First-principles data

Sc3Ni3In (space group Cmcm); r2SCAN meta-GGA; electrons per atom (filled shells, Sc 3d) 1.9; band centre from the Fermi level (filled shells, Sc 3d) -1.96 eV; electrons per atom (filled shells, Ni 3d) 8.9; band centre from the Fermi level (filled shells, Ni 3d) -2.18 eV; electrons per atom (filled shells, In 5s) 1.3; band centre from the Fermi level (filled shells, In 5s) -6.56 eV
CoPt3O6 (space group Cmmm, #65); r²SCAN+U; electrons per atom (filled shells, Co 3d) 7.2; band centre from the valence band top (filled shells, Co 3d) -4.03 eV; electrons per atom (filled shells, Pt 5d) 7.9; band centre from the valence band top (filled shells, Pt 5d) -4.17 eV; electrons per atom (filled shells, O 2p) 4.9; band centre from the valence band top (filled shells, O 2p) -5.50 eV
NbVO4 (space group P21/c, #14); r²SCAN+U; electrons per atom (filled shells, Nb 4d) 2.4; band centre from the valence band top (filled shells, Nb 4d) -5.60 eV; electrons per atom (filled shells, V 3d) 3.1; band centre from the valence band top (filled shells, V 3d) -2.22 eV; electrons per atom (filled shells, O 2p) 4.9; band centre from the valence band top (filled shells, O 2p) -4.18 eV
TlTaWO6 (space group Ima2); r2SCAN meta-GGA; electrons per atom (filled shells, Tl 6s) 1.9; band centre from the valence band top (filled shells, Tl 6s) -2.28 eV; electrons per atom (filled shells, Tl 6p) 0.4; band centre from the valence band top (filled shells, Tl 6p) -2.21 eV; electrons per atom (filled shells, Ta 5d) 2.3; band centre from the valence band top (filled shells, Ta 5d) -3.40 eV
Te2Se (space group Pnnm, #58); r²SCAN+rVV10; electrons per atom (filled shells, Te 5s) 1.9; band centre from the valence band top (filled shells, Te 5s) -11.63 eV; electrons per atom (filled shells, Te 5p) 3.9; band centre from the valence band top (filled shells, Te 5p) -3.34 eV; electrons per atom (filled shells, Se 4p) 4.2; band centre from the valence band top (filled shells, Se 4p) -3.76 eV
Cs2NaVH6 (space group P-3m1); r2SCAN meta-GGA; electrons per atom (filled shells, Cs 5p) 6.0; band centre from the valence band top (filled shells, Cs 5p) -8.60 eV; electrons per atom (filled shells, V 3d) 3.6; band centre from the valence band top (filled shells, V 3d) -1.07 eV; electrons per atom (filled shells, H 1s) 1.5; band centre from the valence band top (filled shells, H 1s) -2.15 eV
C13H13BrO3S (space group P-1, #2); r²SCAN+rVV10; electrons per atom (filled shells, C 2p) 2.7; band centre from the valence band top (filled shells, C 2p) -5.02 eV; electrons per atom (filled shells, H 1s) 0.6; band centre from the valence band top (filled shells, H 1s) -5.26 eV; electrons per atom (filled shells, O 2p) 4.5; band centre from the valence band top (filled shells, O 2p) -5.08 eV
Sr2Pt4In3 (space group Cmce, #64); r2SCAN meta-GGA; electrons per atom (filled shells, Pt 5d) 9.2; band centre from the Fermi level (filled shells, Pt 5d) -3.07 eV; electrons per atom (filled shells, In 5s) 1.3; band centre from the Fermi level (filled shells, In 5s) -6.09 eV; electrons per atom (filled shells, In 5p) 2.3; band centre from the Fermi level (filled shells, In 5p) -3.24 eV